Simulation summary

Ti7FeIn4N4 (P-6m2), far pair by HSE06 (remark: doubtful: it includes the strain energy of another functional's geometry) → interaction energy of the pair (negative for attraction) 0.087 eV
orthorhombic V5InC2 (Immm) by r2SCAN → lattice constant a 3.103 Å, lattice constant b 5.557 Å, lattice constant c 11.15 Å, density 6.796 g/cm³, mean distance to the nearest neighbour 2.183 Å, mean distance from C to its 7 nearest neighbours 2.128 Å
rhombohedral PtPd3In4 (R3) by PBEsol → density of states within about 0.4 eV of the Fermi level 0.298 states/eV per atom
tetragonal Co2Zn2Ga (P4/mbm) by r2SCAN → lowest optical phonon at the zone centre (negative if imaginary) 89.66 cm⁻¹
CaCu2P2 (I4/mmm), neutral Ca vacancy, 25-atom cell by PBEsol → density of states within about 0.4 eV of the Fermi level 0.196 states/eV per atom
tetragonal Ta4Ru3Al (P4/mmm) by r²SCAN+D3(BJ)-ATM → energy of formation -0.29 eV per atom
triclinic Na2Li2SnO4 (P-1) by HSE06 → onset of strong absorption (10 per μm) 5.148 eV, reflectance at 589 nm 6.602 %, refractive index at 589 nm 1.692, extinction coefficient at 589 nm 0.000, refractive index at 193 nm 1.912, extinction coefficient at 193 nm 0.347
tetragonal Y5SnTe4 (I4/m) by HSE06 → density of states within about 0.4 eV of the Fermi level 0.412 states/eV per atom
tetragonal MoRuAl (I4mm) by HSE12s → density of states within about 0.2 eV of the Fermi level 0.413 states/eV per atom, mean Fermi velocity 5.330 10⁵ m/s
tetragonal WCo8 (I4/mmm), (001) face, 5.2 Å slab by HSEsol → calculated band gap 0.00 eV
cubic AuInSn (F-43m) by PBEsol (remark: doubtful) → density of states within about 0.4 eV of the Fermi level 0.327 states/eV per atom
rhombohedral MnPt3Sb8 (R-3) by MACE-MPA-0 (machine-learned potential) (remark: not the ground state) → lowest optical phonon at the zone centre (negative if imaginary) 57.92 cm⁻¹
YSc3Pt4Ag4 (Cm) by r2SCAN → energy of formation -0.83 eV per atom
monoclinic HfZrS3Se (C2/m), 2D form, 1L by MACE-MPA-0+D3(BJ) (machine-learned potential) → cleavage energy 0.45 J/m²
CdHg2Zn2S5 (R3m), (11-20) surface, 4.0 Å film by r²SCAN+SOC (remark: doubtful: it includes the strain energy of another functional's geometry) → surface energy 0.26 J/m²
tetragonal Fr2WOCl5 (I4mm), (100) face, 14.3 Å slab by r2SCAN → surface energy 0.11 J/m²